Calculated properties

We ran LAK on r²SCAN geometries on an O atom (bonded to 1 In, 1 Ga and 2 Zn; to 2 Ga and 3 Zn without the defect; 2.97 Å from the defect) at interstitial H (charge +1; as a hydroxyl; nearest metals In at 2.5 Å, Zn at 2.6 Å, In at 2.6 Å, Zn at 2.7 Å and Ga at 2.9 Å) in low-density non-crystalline InGaZnO₄ (mass density 5.53 g/cm³) (remark: such values missed their lab check; a learned potential made the glass; includes a lasting rearrangement of the glass) and found that its quadrupole coupling C_Q of ¹⁷O is -3.08 MHz.